CuInMo2O8 (R-3) / r2SCAN / ΔH_f: -1.82 eV atom⁻¹
Na2PtS3 (C2/m) / PBE / ΔH_f: -0.73 eV atom⁻¹
La2GdNi6 (P-3m1) / r2SCAN / ΔH_f: -0.28 eV atom⁻¹
ZnI3Br (Fddd) / PBE / ΔH_f: -0.46 eV atom⁻¹
AgAs4BrO6 (R3m) / rev-vdW-DF2 / ΔH_f: -1.02 eV atom⁻¹
B6Ga5O18Sc (P-1) / r2SCAN / ΔH_f: -2.49 eV atom⁻¹
ReTi2 (I4/mmm) / r2SCAN / ΔH_f: -0.32 eV atom⁻¹
H7IrLi2 (P-42m) / r²SCAN+D4 / ΔH_f: -0.34 eV atom⁻¹